rev-vdW-DF2 gives SiH4* + Br* → SiH3* + HBr* on Mo(110) predosed to 6.2 Br per nm² (lateral cell area: 1.12 nm²) (remark: not checked against measurements; an adsorbed state may be short-lived; it may split as it lands) a reaction energy (each species adsorbed separately) of 1.43 eV.
LAK on r2SCAN+rVV10 geometries gives 2H-MoS2 (P63/mmc) with 12.5% of the Mo atoms replaced by Nb (2.3×10²¹ cm⁻³) (bulk layered compound, periodic impurities in the neutral charge state, lattice vectors from r2SCAN+rVV10 before doping, SOC off) (remark: the same calculation in HSE06 missed its lab check) an optical effective mass along c (undoped host with as many holes in rigid bands) of 1.14 m_e and an optical effective mass perpendicular to c (undoped host with as many holes in rigid bands) of 0.899 m_e.
r²SCAN gives an In atom (bonded to 5 O; to 6 O without the defect; 2.35 Å from the defect) at an O vacancy (charge +2; the missing O was bonded to 2 In and 2 Ga; nearest metals Ga at 2.0 Å, In at 2.4 Å, In at 3.0 Å, Ga at 3.1 Å and In at 3.3 Å) in a-In-Ga-O (cation ratio In:Ga = 1:5) (remark: not checked against measurements; a learned potential made the glass; includes a lasting rearrangement of the glass; without the cell's charged background, about 0.2 eV higher per unit of positive charge; with the core hole its sign may differ) an initial-state In 1s binding-energy shift (relative to its element's mean in the defect-free film) of 0.45 eV and an initial-state In 1s binding-energy shift (relative to the same atom without the defect) of 0.33 eV.
DD-RSH-CAM predicts that Au(Al) in AlAs has a distance from the Au atom to its nearest neighbour, As (charge +1) of 2.49 Å, a displacement of the Au atom from the lattice site (charge +1) of 0.12 Å, a distance from the Au atom to its nearest neighbour, As (charge -1) of 2.50 Å, a displacement of the Au atom from the lattice site (charge -1) of 0.09 Å, a distance from the Au atom to its nearest neighbour, As (charge -2) of 2.48 Å and a displacement of the Au atom from the lattice site (charge -2) of 0.15 Å.
LAK on r2SCAN geometries gives an In atom (neighbours O at 2.04, 2.06, 2.11, 2.23 and 2.29 Å; nearest metal In at 3.19 Å; 2.81 Å from the defect) at interstitial H (charge 0; as H on metal; nearest metals In at 2.1 Å, In at 2.7 Å, In at 2.8 Å, Zn at 3.0 Å and In at 3.4 Å) in underdense amorphous InGaZnO4 of density 5.53 g/cm³ (remark: a learned potential made the glass; this form is never the stable one in HSE06) a net s spin on the atom (in its PAW sphere) of -0.002 electrons, a net p spin on the atom (in its PAW sphere) of -0.002 electrons and a net d spin on the atom (in its PAW sphere) of 0.002 electrons.
HSE gives a Ge vacancy (V_Ge) near the interface of a coherent Si0.75Ge0.25 film on Si(001) (depth 2.1 Å in Si0.75Ge0.25 from interface 1, 4 Si nearest neighbours) (remark: one site in one model) a net spin moment (charge state +2) of 0.00 μB and a shortest distance across the vacancy, Si-Si (charge state +2) of 3.82 Å.
transition-state theory on r2SCAN+rVV10 gives the reaction O-H* + RuCpEt(CO)2 → O-Ru(C5H5)(CO)2* + C2H6 (RuCpEt(CO)2 = dicarbonyl(cyclopentadienyl)(ethyl)ruthenium) at a full inhibitor layer of bis(dimethylamino)dimethylsilane (bound by SiMe2(NMe2)2 + H* → SiC4H12N* + C2H7N; 0.7 per nm²) on methylated a-SiO2 representing SiOCH, with surface densities of 2.8 nm⁻² for Si-CH3 and 1.4 nm⁻² for OH (1.45 nm² supercell, gas pressure 10 Pa) (remark: not checked against measurements; an unconfirmed saddle; one patch of a glass that a learned potential made; the separated products may be too high; the slab may have a lower form; with estimated vibrations) a log10 of the net rate per site in s⁻¹, ignoring competing reactions (150 °C) of -20.9, a log10 of the net rate per site in s⁻¹, ignoring competing reactions (250 °C) of -17.2 and a log10 of the net rate per site in s⁻¹, ignoring competing reactions (350 °C) of -14.6.
GGA-PBEsol gives interstitial H at the coincidence interface of Al-terminated θ-CuAl2(001) with O-terminated α-quartz SiO2(0001) (interfacial solute density of one atom per 1.08 nm², 3:5 surface cells in coincidence at 15°, SiO2 side strained by 3.5% and -0.4%) (remark: the same calculation in r2SCAN missed its lab check; an idealized interface, with no sites tried inside the SiO2; the partner has distorted; the conductor would break within itself first; the fracture surfaces are metastable; the bare oxygen-rich face may have a lower form) a Rice-Wang change in the work of separation per solute atom (negative if embrittling) (solute on the CuAl2 fracture surface) of 0.25 eV.